Calculated properties

In the lab, UCu2Ge2 (I4/mmm) shows an ordered moment of 1.6 μB (ThCr2Si2 type, for U). With r²SCAN, we obtain for UCu2Ge2 [I4/mmm] a density of states within about 0.4 eV of the Fermi energy of 0.539 states/eV per atom, a spin polarization near EF of 60.15 % and a maximum atom-resolved spin moment of 2.506 μ_B.
With PBEsol, we obtain for the neutral nickel vacancy (site 2 of 2) in Ni3GeSe4 [I-42m] (32 atoms per supercell) a density of states within about 0.4 eV of the Fermi energy of 0.780 states/eV per atom.
Calculations on UReB4 [Cmmm] with HSE06 yield a density of states within about 0.4 eV of the Fermi energy of 0.393 states/eV per atom.
With PBEsol, we obtain for In3Al3N5As [Cm] a density of states within about 0.4 eV of the Fermi energy of 0.091 states/eV per atom.
Calculations on Zr2Ti3Si4 [P21/c] with HSE06 yield a density of states within about 0.4 eV of the Fermi energy of 0.456 states/eV per atom.
Calculations on Ti6N5 [C2/m] with rev-vdW-DF2 yield a density of states within about 0.4 eV of the Fermi energy of 0.421 states/eV per atom.
With PBEsol, we obtain for the neutral germanium vacancy (next to 1 Ge and 3 Si) in SnGeSi4 [P3m1] (36 atoms per supercell) a density of states within about 0.4 eV of the Fermi energy of 0.178 states/eV per atom.
Calculations on Al substituting for Si (site 1 of 3) in PtNi2Si3 [R3m] (1 in 12) with LDA yield a density of states within about 0.4 eV of the Fermi energy of 0.402 states/eV per atom.
With BEEF-vdW, we obtain for the neutral tantalum vacancy in TaNbW2 [Fm-3m] (32 atoms per supercell) a density of states within about 0.4 eV of the Fermi energy of 0.765 states/eV per atom.
With PBEsol, we obtain for Ba3Al2Bi4 [C2/m] a density of states within about 0.4 eV of the Fermi energy of 0.253 states/eV per atom.
With HSE06, we obtain for Ba3Fe2SnO9 [P4/mmm] a density of states within about 0.4 eV of the Fermi energy of 0.075 states/eV per atom, a spin polarization near EF of 91.76 % and a maximum atom-resolved spin moment of 3.713 μ_B.
Calculations on Nb6VPt [I4/mmm] with PBEsol yield a density of states within about 0.4 eV of the Fermi energy of 0.928 states/eV per atom.
Calculations on a neutral Ta interstitial in TaW3S3Se5 [Cm] (24-atom cell) with HSE06 (remark: doubtful: the cells may differ in a second way, such as a distortion that only some of them made, so their differences needn't come from the stated change) yield a density of states within about 0.4 eV of the Fermi energy of 0.197 states/eV per atom.
Calculations on NbPd2Al [P4/mmm] with r²SCAN (remark: doubtful: the average over energy may be far from the value at the Fermi level itself, and can even change the other way) yield a density of states within about 0.4 eV of the Fermi energy of 0.583 states/eV per atom.
With r²SCAN+rVV10, we obtain for LaFePtB2 [F222] (remark: doubtful: the average over energy may be far from the value at the Fermi level itself, and can even change the other way) a density of states within about 0.4 eV of the Fermi energy of 0.432 states/eV per atom.
With WC, we obtain for Zr3Nb3Pt2 [R32] a density of states within about 0.4 eV of the Fermi energy of 0.814 states/eV per atom.
With r²SCAN+SOC, we obtain for a neutral In-on-Sn antisite in Mg9InSn2 [P4/mmm] (24-atom cell) (remark: doubtful) a density of states within about 0.4 eV of the Fermi energy of 0.338 states/eV per atom.
With PBEsol, we obtain for HfPt8 [C2/m] a density of states within about 0.4 eV of the Fermi energy of 0.841 states/eV per atom.
Calculations on lead on the magnesium site in BaMgCu2 [R-3m] (substituted fraction x = 1/8) with r²SCAN+rVV10 yield a density of states within about 0.4 eV of the Fermi energy of 0.513 states/eV per atom.
With r²SCAN, we obtain for Sc2TiNbGe2 [P-4m2] a density of states within about 0.4 eV of the Fermi energy of 0.680 states/eV per atom.
With HSE06, we obtain for Zr substituting for Ti in D019 Ti3In [P63/mmc] (1 in 18) a density of states within about 0.4 eV of the Fermi energy of 0.672 states/eV per atom.
Calculations on the neutral copper vacancy (4-fold site) in MgCu2O4 [Imma] (28 atoms per supercell) with LDA yield a density of states within about 0.4 eV of the Fermi energy of 0.736 states/eV per atom, a spin polarization near EF of -2.65 %, a net magnetic moment of the simulation cell (spin only) of 1.432 μ_B and a maximum atom-resolved spin moment of 0.467 μ_B.
Calculations on Nb2W6Mo3 [C2/m] with r²SCAN yield a density of states within about 0.4 eV of the Fermi energy of 0.457 states/eV per atom.
Calculations on tantalum on the chromium site in C11b Cr2Al (substituted fraction x = 1/18) with r²SCAN yield a density of states within about 0.4 eV of the Fermi energy of 0.724 states/eV per atom.
Calculations on In substituting for Ti in Ti2Pd3 [C2/m] (1 in 12) with HSE06 yield a density of states within about 0.4 eV of the Fermi energy of 0.480 states/eV per atom.
Calculations on Sc5Co2As [Fmmm] with r²SCAN yield a density of states within about 0.4 eV of the Fermi energy of 0.952 states/eV per atom.
Calculations on Cu6BiO8 [Fm-3m] with BLYP yield a density of states within about 0.4 eV of the Fermi energy of 0.572 states/eV per atom.
With PBEsol, we obtain for phosphorus on the selenium site (next to 2 Ge, 3 Li and 1 Zr) in Li2GeZrSe4 [P2/m] (12.5% P-doped) a density of states within about 0.4 eV of the Fermi energy of 0.229 states/eV per atom.
With HSE06, we obtain for arsenic on the germanium site (9-fold site) in Y5Ge3 [Fmmm] (substituted fraction x = 1/12) a density of states within about 0.4 eV of the Fermi energy of 0.729 states/eV per atom.
With r²SCAN+SOC, we obtain for the neutral niobium vacancy in Cs2NbCl4I2 [I4/mmm] (36 atoms per supercell) a density of states within about 0.4 eV of the Fermi energy of 0.520 states/eV per atom.
Calculations on rhenium on the germanium site in Mn2CoGe [F-43m] (substituted fraction x = 1/8) with r²SCAN+rVV10 (remark: doubtful) yield a density of states within about 0.4 eV of the Fermi energy of 0.545 states/eV per atom, a spin polarization near EF of -24.69 %, a net magnetic moment of the simulation cell (spin only) of 63.78 μ_B and a maximum atom-resolved spin moment of 3.701 μ_B.
Calculations on Ni6Ga8Al [R-3] with HISS yield a density of states within about 0.4 eV of the Fermi energy of 0.209 states/eV per atom.